* low-density amorphous InGaZnO4 (4.75 g/cm³), In atom (bonded to 4 O; 3.86 Å from the defect) at an O vacancy holding one H (charge +1; as H on metal; the missing O was bonded to 1 Ga and 3 Zn; nearest metals Ga at 1.7 Å, Zn at 2.0 Å, Zn at 2.3 Å, Zn at 2.6 Å and Ga at 3.8 Å): LAK on r2SCAN geometries (remark: such values missed their lab check, which had only other elements; a learned potential made the glass) quadrupole coupling C_Q of ¹¹⁵In 155 MHz